At the rev-vdW-DF2 level, Ta(CH3NCH2)(N(CH3)2) adsorbed on Al-terminated Al3Ta(110) shows a d_min(Ta_ads-Ta_surf) of 2.67 Å, a shortest Ta-Al distance (adsorbate Ta, surface Al) of 2.79 Å, a shortest N-Al distance (adsorbate N, surface Al) of 1.96 Å, a Ta-C bond length of the adsorbed species of 2.19 Å, a maximum Ta-N bond length within the adsorbate of 2.15 Å and a maximum C-N bond length within the adsorbate of 1.48 Å.